First-principles data

Calculations on the reaction Ru(CH3C(O)CHC(CH2)O)(acac)2* → Ru(acac)2* + CH3C(O)CHC(CH2)O* on Ru(0001) precovered with 15.7 Si per nm² (1.59 nm² cell, acac: acetylacetonate) with harmonic transition-state theory on r2SCAN+rVV10//rev-vdW-DF2 (remark: the same calculation in rev-vdW-DF2 missed its lab check on clean surfaces' barriers; the search may have missed a lower arrangement of the layer) yield a log₁₀ of the forward rate constant k_f (s⁻¹) at 200 °C of 8.8, a log₁₀ of the forward rate constant k_f (s⁻¹) at 300 °C of 9.5, a log₁₀ of the forward rate constant k_f (s⁻¹) at 400 °C of 10.0 and a common logarithm of the rate constant of the back reaction in s⁻¹ per site, at 300 °C and unit coverages of -14.1.
With harmonic transition-state theory on rev-vdW-DF2, we obtain for CH2N* → CH2* + N* on Si-terminated TiSi(210) (b < c < a) (remark: this method missed its lab check on barriers) a log₁₀ of the forward rate constant k_f (s⁻¹) at 200 °C of -2.6, a log₁₀ of the forward rate constant k_f (s⁻¹) at 300 °C of 0.2, a log₁₀ of the forward rate constant k_f (s⁻¹) at 400 °C of 2.1 and a common logarithm of the rate constant of the back reaction in s⁻¹ per site, at 300 °C and unit coverages of -3.8.
Calculations on CH2CCHC* + O* → CHCCHC* + OH* on Rh(111) with harmonic transition-state theory on optB88-vdW//rev-vdW-DF2 (remark: the same calculation in rev-vdW-DF2 missed its lab check on barriers) yield a log10 of the forward rate constant in site⁻¹ s⁻¹ at 200 °C and unit coverages of -2.2, a log10 of the forward rate constant in site⁻¹ s⁻¹ at 300 °C and unit coverages of 0.6, a log10 of the forward rate constant in site⁻¹ s⁻¹ at 400 °C and unit coverages of 2.5 and a common logarithm of the rate constant of the back reaction in s⁻¹ per site, at 300 °C and unit coverages of 3.0.
With harmonic transition-state theory on r2SCAN+rVV10//rev-vdW-DF2, we obtain for CH3CH(CH3)CH3* decomposition to CH3C(CH3)CH3* + H* over Mo/N-terminated β-Mo2N(001) (remark: the same calculation in rev-vdW-DF2 missed its lab check on barriers) a log₁₀ of the forward rate constant k_f (s⁻¹) at 200 °C of 3.8, a log₁₀ of the forward rate constant k_f (s⁻¹) at 300 °C of 5.3, a log₁₀ of the forward rate constant k_f (s⁻¹) at 400 °C of 6.3, a common logarithm of the rate constant of the back reaction in s⁻¹ per site, at 300 °C and unit coverages of 4.0 and a log10 of the reactive sticking probability at 300 °C of -4.6.